First-principles data

α-cristobalite SiO2(101) with 4.9 Q³ silanols/nm², C atom (in a molecule with no bond to the surface; bonded to 3 H and C; one of 3 alike) of intact adsorbed tBuCOOH, adsorbate coverage of 0.61 per nm² | HSE06 ΔSCF on r2SCAN+rVV10 geometries (remark: not checked against measurements) | core-level C 1s binding-energy shift (relative to C bonded to 3 H and C in gaseous tBuCOOH, a mean over 3 such atoms) -0.03 eV
ZrF4 in amorphous form, reaction Zr(hfac)4* → Zr vacancy + Zr(hfac)4(g) at a top Zr atom (originally bonded to 6 F), A = 1.39 nm² per surface cell | rev-vdW-DF2//r2SCAN+rVV10 (remark: not checked against measurements; a state may be metastable; crowded by its periodic images; one site of one small amorphous model) | desorption energy (E_des) of the etch product 0.88 eV
GaAs, Ga–S defect pair (Ga_As–S_As), most favourable atomic arrangement for each defect charge | DD-r2SCAN | Ω_rel at q = 0 1.5 Å³ | (dE_f/dε_∥)_min over orientations, (001) biaxial strain, tension positive, q = 0 -21 meV/% | largest (most positive or least negative) strain derivative of the formation energy among defect orientations, (001) biaxial tension, q = 0 2 meV/% | dE_f/dε for uniaxial stress ∥ [110] (ε > 0 in tension, q = 0, min. over orientations) -29 meV/% | dE_f/dε for uniaxial stress ∥ [110] (ε > 0 in tension, q = 0, max. over orientations) 20 meV/%
gaseous PdMe2(PMe3), name: dimethyl(trimethylphosphine)palladium | ωB97M-V//ωB97X-D3(BJ) | energy change on relaxation and rearrangement of the cation after vertical ionization -2.20 eV
a-InGaZnO (In:Ga:Zn = 1:3:6), Zn atom (bonded to 4 O; 2.96 Å from the defect) at an O vacancy (charge +2; the missing O was bonded to 4 Zn; nearest metals Zn at 2.4 Å, Zn at 2.8 Å, Zn at 3.0 Å, Zn at 3.1 Å and Ga at 3.6 Å) | LAK on r2SCAN geometries (remark: such values missed their lab check; a learned potential made the glass; includes a lasting rearrangement of the glass) | ⁶⁷Zn quadrupolar coupling constant C_Q -23.1 MHz
2H-MoS2 (P6_3/mmc), O–Ti defect pair (O_S–Ti_Mo), 2H polytype, at the measured lattice, charge -2, atom: Mo with 1 O at 2.06 Å and 5 S at 2.39 to 2.41 Å, 2.1 Å from the defect | r2SCAN ΔSCF (remark: such values missed their lab check, which had only other elements) | binding-energy shift of the Mo 3d photoemission peak from its position in the defect-free material -0.76 eV | initial-state contribution to the Mo 3d core-level shift relative to the perfect crystal -0.73 eV | ΔEB(Mo 3d) due to final-state effects (vs. the pristine host) -0.03 eV
an α-In2Se3-type monolayer of GaInSe3 (Se-Ga-Se-In-Se from the bottom), the polar form is the one with its fourfold metal below, uniform polarization reversal at fixed lattice, starting with the fourfold metal below and sixfold above, s is the path length over all atoms | r2SCAN+rVV10 (remark: not checked against measurements) | height of the central anion above the average metal height at s = 0.33 Å 0.29 Å | height of the central anion above the average metal height at s = 0.67 Å 0.27 Å | height of the central anion above the average metal height at s = 1 Å 0.22 Å | height of the central anion above the average metal height at s = 1.34 Å 0.16 Å | height of the central anion above the average metal height at s = 1.68 Å 0.09 Å | height of the central anion above the average metal height at s = 1.97 Å 0.03 Å
a-InGaZnO (In:Ga:Zn = 5:1:3), O atom (bonded to 2 In and 2 Zn; 4.00 Å from the defect) at interstitial H (charge +1; as a hydroxyl; nearest metals In at 2.6 Å, In at 2.6 Å, In at 2.7 Å, In at 2.7 Å and In at 2.8 Å) | r2SCAN meta-GGA (remark: not checked against measurements; a learned potential made the glass; without the cell's charged background, about 0.2 eV higher per unit of positive charge; with the core hole its sign may differ) | O 1s binding energy shift in the initial-state approximation, relative to the O mean in the pristine film 0.00 eV | initial-state chemical shift of the O 1s XPS binding energy from the same atom's defect-free value 0.06 eV
NbSi2 (P6_222), C40 phase, under uniaxial tensile stress along [0001] | r2SCAN meta-GGA | true tensile stress at 1% strain 4.14 GPa | true tensile stress at 2.5% strain 9.69 GPa | true tensile stress at 5% strain 17.4 GPa | true tensile stress at 7.5% strain 23.2 GPa | true tensile stress at 10% strain 27.9 GPa | true tensile stress at 12.5% strain 31.8 GPa
acid dissociation [Zr(C4H3O6)(OH)(H2O)3] ⇌ [Zr(C4H3O6)(OH)2(H2O)2]⁻ + H⁺ in water, ligand, in any protonation state: L-tartrate | r2SCAN-D4/SMD//B3LYP-D4 with no outer waters and a literature proton hydration energy (remark: the same calculation in ωB97M-V/SMD missed its lab check; the method's mean absolute error on like measurements is 4.0 log units) | pK_a at 25 °C 5.9
hydroxylated β-Ga2O3(010) with a terminal-OH coverage of 5.8 per nm² and a bridging-OH coverage of 5.8 per nm², reaction O-SnMe3* + H2O → O-SnMe2(OH)* + CH4 (co-reactant's ligand exchange; following O-H* + SnMe4 → O-SnMe3* + CH4; the grafted Sn is bonded to one O of the surface), lateral cell area of 1.37 nm² | r2SCAN+rVV10 | ΔE_ZPE of the intrinsic activation barrier (adsorbed state → TS) -0.14 eV | zero-point energy correction to the transition-state energy relative to the separated reactants 0.00 eV | ZPE contribution to the adsorption energy of the precursor state before reaction 0.14 eV | difference in zero-point energy between the separated products and the separated reactants (products minus reactants) 0.07 eV
shorted capacitor with a tetragonal PbTiO3 (001) ferroelectric layer (P4mm) on SrRuO3(001) with SrO termination and under Pd(001), 17 cation planes thick, ending in TiO2, cubic perovskite SrRuO3 and fcc Pd strained to fit the film, abrupt single-domain model, polarized toward the top interface, planes counted from the interface that the polarization points away from | r2SCAN+rVV10 (remark: not checked against measurements) | out-of-plane polar offset Δz(cation–anion) at cation plane 13 0.16 Å | out-of-plane polar offset Δz(cation–anion) at cation plane 14 0.18 Å | out-of-plane polar offset Δz(cation–anion) at cation plane 15 0.15 Å | out-of-plane polar offset Δz(cation–anion) at cation plane 16 0.18 Å | out-of-plane polar offset Δz(cation–anion) at cation plane 17 0.16 Å
the transition state of the gas-phase protolysis NiCp2 + HBr → NiCpBr + CpH, triplet path | ωB97X-D3(BJ) | Ni···C separation in the bond undergoing cleavage 2.13 Å | Mayer bond order of the breaking Ni–C bond 1.27 | H···Br separation in the bond undergoing cleavage 1.47 Å | Mayer bond order of the breaking H–Br bond 0.83 | incipient Ni–Br bond distance 3.02 Å | Mayer bond order of the forming Ni-Br bond 0.18
the reaction MoCp2Cl2* → Mo(cyclo[CCHCHCHCH])CpCl2* + H* on Mo(110) precovered with 14.3 Zn per nm², 1.75 nm² cell | r2SCAN+rVV10//rev-vdW-DF2 (remark: the same calculation in rev-vdW-DF2 missed its lab check on clean surfaces' barriers; the barrier may be too high, as the path starts above the reactants' lowest state) | forward activation barrier from the adsorbed reactant 1.08 eV | TS energy vs. gas-phase reactant -0.43 eV
theta-Al2O3, Hf–H defect pair (Hf_Al–H_i), charge -2, Cs symmetry, atom: the defect's H, with 2 Al, 1 Hf and 1 O as neighbours | r2SCAN meta-GGA | largest eigenvalue of the on-site force-constant matrix (all other atoms held fixed) 10.5 eV/Å² | second-largest eigenvalue of the single-atom Hessian (all other atoms frozen) 8.09 eV/Å² | smallest eigenvalue of the on-site force-constant matrix with all other atoms held fixed 5.94 eV/Å² | ΔZPE (H − D, harmonic approximation) 80 meV
bixbyite In2O3 (Ia-3), Al on In's site next to Mo on In's site, in its lowest form at each charge | DD-r2SCAN (remark: not checked against measurements) | (2+/+) charge transition level above the VBM 2.69 eV | pressure coefficient of the energy separation from the VBM up to the (+2/+1) level -19 meV/GPa | pressure coefficient of the (+2/+1) transition level relative to the conduction band, as depth below the CBM 55 meV/GPa